r²SCAN run on tetragonal SrScPd2Al (I-4m2) finished: reflectivity at 450 nm = 43 %, reflectivity at 550 nm = 50 %, reflectivity at 633 nm = 55 %, reflectivity at 650 nm = 55 %
r²SCAN+rVV10 run on rhombohedral Nb2CSb2 (R-3m) finished: reflectivity at 450 nm = 53 %, reflectivity at 550 nm = 53 %, reflectivity at 633 nm = 53 %, reflectivity at 650 nm = 53 %
r²SCAN run on tetragonal Mg12In3Bi (P4/mmm) finished: reflectivity at 450 nm = 79 %, reflectivity at 550 nm = 79 %, reflectivity at 633 nm = 79 %, reflectivity at 650 nm = 79 %
r²SCAN run on hexagonal V4CuAlC2 (P-6m2) finished: reflectivity at 450 nm = 49 %, reflectivity at 550 nm = 48 %, reflectivity at 633 nm = 52 %, reflectivity at 650 nm = 55 %
r²SCAN+rVV10 run on monoclinic NbNi2Te3 (P2_1/m) finished: reflectivity at 450 nm = 45 %, reflectivity at 550 nm = 44 %, reflectivity at 633 nm = 43 %, reflectivity at 650 nm = 44 %
r²SCAN run on SrMgPdAg (R3m) finished: reflectivity at 450 nm = 52 %, reflectivity at 550 nm = 65 %, reflectivity at 633 nm = 68 %, reflectivity at 650 nm = 68 %
r²SCAN run on tetragonal NaLaCo4P4 (P4/mmm) finished: reflectivity at 450 nm = 45 %, reflectivity at 550 nm = 48 %, reflectivity at 633 nm = 48 %, reflectivity at 650 nm = 48 %
r²SCAN run on rhombohedral CaPd4In2Al (R-3m) finished: reflectivity at 450 nm = 35 %, reflectivity at 550 nm = 60 %, reflectivity at 633 nm = 69 %, reflectivity at 650 nm = 70 %